Crystal, Method, Remark, Electron barrier [eV], Hole barrier [eV]
Pm-3n Mo3Ge (110) on Pna21 beryllium silicon nitride (010), r2SCAN+rVV10 with HSE06 band edges, this method failed a lab check: a barrier's change between two metals on one substrate, 3.42, 3.08